- orthorhombic F$_{4}$NiZn [Cmmm, No. 65]: r2SCAN+U net spin moment 0.00 μB per atom
- Y2Pt9Ga8 [R-3m]: r2SCAN meta-GGA computed bandgap energy 0.00 eV
- tetragonal LaO$_{4}$Pt$_{2}$ [I4$_{1}$/a, No. 88]: r2SCAN meta-GGA D$_{calc}$ 10.69 g/cm³, signed distance to the hull of all other phases (positive above) -40 meV per atom, atomization energy per atom 5.59 eV atom⁻¹, density of states at the Fermi energy 0.53 per eV per atom
- rhombohedral CI$_{2}$La$_{2}$ [R-3m, No. 166]: HSE06 hybrid DFT computed smallest direct gap 0.95 eV
- Ag3Au5Se2S2 [P2/m]: r2SCAN+rVV10 D$_{calc}$ 9.48 g/cm³, atomization energy per atom 3.42 eV atom⁻¹
- hexagonal EuNb$_{3}$S$_{6}$ [P6$_{3}$22, No. 182]: r2SCAN meta-GGA atomic volume 21.5 Å³/atom
- tetragonal CeCoO$_{8}$Pa$_{2}$ [I4/mmm, No. 139]: r2SCAN+U D$_{calc}$ 8.69 g/cm³
- orthorhombic B$_{2}$FeRe$_{2}$ [Immm, No. 71]: r2SCAN meta-GGA largest local moment 1.62 Bohr magnetons, spontaneous magnetization 0.35 T, magnitude of the spin polarization at the Fermi level 19 %, energy change from FM to the most stable non-FM ordering 17 meV per magnetic atom
- orthorhombic MoO$_{3}$ [Cmcm, No. 63]: r2SCAN+U net spin moment 0.00 μB per atom
- tetragonal AsCsRu [P4/nmm, No. 129]: DFT (PBEsol) net spin moment 0.00 μB per atom
- cubic BeCu [Pm-3m, No. 221]: r2SCAN meta-GGA D$_{calc}$ 6.31 g/cm³, atomization energy per atom 3.96 eV atom⁻¹, density of states at the Fermi energy 0.23 per eV per atom
- Hf2Nb2C2Te3 [P-6m2]: DFT (PBE) net spin moment 0.00 μB per atom